Within r2SCAN+rVV10, hexagonal AuCsCl₂ (#194) is found to have an energy offset between the first and second valence bands of 0.00 eV.

trigonal PdTl₂F₆ (#164) was studied in DFT-r2SCAN, where its energy offset between the first and second valence bands equals 0.03 eV.

Within r2SCAN+rVV10, Li2SnGeCl6 (R3) is found to have an energy offset between the first and second valence bands of 0.09 eV.

Within DFT-r2SCAN, SrCaSiO4 (P21/m) is found to have an energy offset between the first and second valence bands of 0.26 eV.

triclinic C₁₁H₁₀Cl₄N₂Pd (#2) was studied in r2SCAN+rVV10, where its energy offset between the first and second valence bands equals 0.00 eV.

trigonal HgLaNaF₆ (#143) was studied in DFT-r2SCAN, where its energy offset between the first and second valence bands equals 0.00 eV.

monoclinic Al₃AsSe₃ (#8) was studied in r2SCAN+rVV10, where its energy offset between the first and second valence bands equals 0.93 eV.

Within r2SCAN+rVV10, monoclinic ScSr₃Sb₃ (#14) is found to have an energy offset between the first and second valence bands of 0.00 eV.

hexagonal AcHBr₂ (#194) was studied in r2SCAN+rVV10, where its energy offset between the first and second valence bands equals 0.00 eV.

Within DFT-r2SCAN, hexagonal Co₂Li₃H₉ (#194) is found to have an energy offset between the first and second valence bands of 0.00 eV.

triclinic RbSb₂PO₁₂S₂ (#2) was studied in DFT-r2SCAN, where its energy offset between the first and second valence bands equals 0.01 eV.

Within DFT-r2SCAN, monoclinic MgLiKS₂ (#12) is found to have an energy offset between the first and second valence bands of 0.00 eV.